HSE06 on r2SCAN geometries run on single interstitial Au atom in a-Si2N2O, charge -1, Fermi level at mid-gap, mean over cells' lowest sites (remark: not checked against measurements; a learned potential made the glass) finished: solution energy (against a free Au atom) = -0.82 eV